[transition-state theory on optB88-vdW//r2SCAN+rVV10 (no better than guessing on published processes)] bare Mo(110) versus amorphous Si3N4 with 4.3 NH2 and 4.3 NH per nm², initial uptake of Mo(CO)6 after the inhibitor 1-hexyne (100 Pa; a full layer wherever it stays), 10 Pa precursor partial pressure (remark: r2SCAN+rVV10 missed its lab check on sticking probabilities; first steps on ideal surfaces, not a film's selectivity; one patch of a glass that a learned potential made; the slab has a lower form; this approach missed its lab check on selectivity; uptake on Mo(110) may be too low): orders of magnitude by which uptake on Mo(110) is faster than on Si3N4 at 150 °C = -58.1, orders of magnitude by which uptake on Mo(110) is faster than on Si3N4 at 250 °C = -47.6, orders of magnitude by which uptake on Mo(110) is faster than on Si3N4 at 350 °C = -40.5